DFT results

An In atom (bonded to 6 O; 3.69 Å from the defect) at an O vacancy holding one H (charge -1; as H on metal; the missing O was bonded to 1 In, 1 Ga and 2 Zn; nearest metals In at 1.8 Å, Zn at 2.0 Å, Zn at 2.3 Å, Ga at 2.7 Å and Ga at 3.5 Å) in amorphous In-Ga-Zn oxide (In:Ga:Zn = 2:1:1) was studied in r2SCAN (remark: not checked against measurements; a learned potential made the glass; it may ionize in a larger cell; metals trap two of the electrons, and in HSE06 such forms are almost never as stable as charge +1; without the cell's charged background, about 0.2 eV higher per unit of positive charge; with the core hole its sign may differ), where its initial-state In 1s core-level shift (CLS) from the mean In binding energy in the defect-free film equals 0.22 eV and its initial-state contribution to the In 1s binding energy shift, referenced to the same atom with no defect present equals 0.01 eV. Within B2GP-PLYP-D3(BJ)//ωB97X-D3(BJ), the gas-phase dissociation Hf(MeCp)2(OMe) → Hf(MeCp)(OMe) + MeCp (remark: not checked against measurements) is found to have an energy required to break the bond at T = 0 K of 4.56 eV.